First-principles data

D022 VPd3, double counting: fixed, bands: pbesol, kelvin: 600 | PBEsol+DMFT at 600 K with a fixed double counting, paramagnetic | DMFT bandgap Eg in the PM phase: 0.0 eV | m*/m_DFT from DMFT: 1.70 | DMFT electronic specific heat coefficient per formula unit: 14.5 mJ/(mol K²) | largest screened local moment along one axis from paramagnetic DMFT: 0.97 Bohr magnetons | largest DMFT instantaneous local moment m_inst along the spin quantisation axis: 2.16 Bohr magnetons
intermetallic NiCuAu2 (P4/mmm, no. 123), double counting: fixed, bands: r2scan, kelvin: 600 | r2SCAN+DMFT at 600 K with a fixed double counting, paramagnetic | DMFT bandgap Eg in the PM phase: 0.0 eV | largest screened local moment along one axis from paramagnetic DMFT: 0.17 Bohr magnetons | largest DMFT instantaneous local moment m_inst along the spin quantisation axis: 0.96 Bohr magnetons